Task: estimate the DFT-r2SCAN result for Mo5Ge3C in P63/mcm.
Answer: average atomic basin volume of molybdenum from Bader analysis 14.2 Å^3, average atomic basin volume of germanium from Bader analysis 15.5 Å^3 and average atomic basin volume of carbon from Bader analysis 8.9 Å^3

Q: What does DFT-r2SCAN give for Ca2Ag3Sn5 in Cmc21?
A: The density of states at the Fermi energy including spin-orbit interaction is 0.38 per eV per atom.

Q: What does r²SCAN+rVV10 give for FrSbO3 in R-3?
A: The CBM effective mass is 0.36 m_e.

Task: estimate the r²SCAN+rVV10 result for Sr3YTe4 in Cmmm, orthorhombic.
Answer: minimum yttrium–tellurium bond distance d_min 3.15 Å and minimum strontium–tellurium bond distance d_min 3.25 Å

Task: estimate the DFT-r2SCAN result for La2CoCuGe4 in Amm2, orthorhombic.
Answer: abs(CQ) for Cu 2.64 MHz and Cu NQR frequency ν_NQR (highest line) 1.37 MHz

Task: estimate the DFT-r2SCAN result for ZnInGa in F-43m, cubic.
Answer: interband contribution to ε2 at 3 eV 8.2 and interband contribution to ε2 at 5 eV 2.4

Task: estimate the DFT-r2SCAN result for Ag6Zn2Al3 in R-3m.
Answer: unscreened Drude plasma energy 6.54 eV, smallest principal Drude plasma energy ħω_p 6.28 eV, energy of the lowest plasmon mode 9.67 eV, Q_LSP (−ε′/ε″) at 633 nm 1.5, solar absorptance of an opaque sample 19 % and fraction of daylight transmitted by a 10-nm-thick film 22 %

Q: What does DFT-r2SCAN give for MgRh2As in P4/mmm, tetragonal?
A: The interband contribution to ε2 at 3 eV is 12 and the interband contribution to ε2 at 5 eV is 7.1.

Task: estimate the DFT-HSE06 result for Li3Tc2O6 in C2/m, monoclinic.
Answer: largest unsigned sphere-projected magnetic moment among technetium sites 1.00 μB

Task: estimate the r²SCAN+U result for BaSr3Cu8(BO3)8 in P222, orthorhombic.
Answer: magnetic moment 0.00 μ_B/atom

Q: What does r²SCAN+U+rVV10 shifted to the HSE06 gap give for CeFe2Br8 in C2/m?
A: The index of refraction at 589 nm for light polarized 22° from the c-axis is 1.85, the RI at 589 nm (along b) is 2.03 and the index of refraction at 23° to the a-axis for a wavelength of 589 nm is 2.06.

Q: What does DFT-r2SCAN give for LiRh2Si2 in P4/mbm, tetragonal?
A: The bulk modulus K is 180 GPa.